First-principles data

LaIr₂ in Fd3̄m, No. 227; DFT-PBEsol; density ρ: 15.59 g/cm^3; mean nearest-neighbour distance: 2.857 angstrom; a: 7.640 angstrom; average distance from the La site to its 16 nearest neighbors: 3.203 angstrom; vs experiment: a = 7.688 Å (C15 Cu2Mg type)
V₃Co₃SnGeSi₂ in Pm, No. 6; DFT-PBEsol; mean distance between the V site and its first-shell neighbors: 2.642 angstrom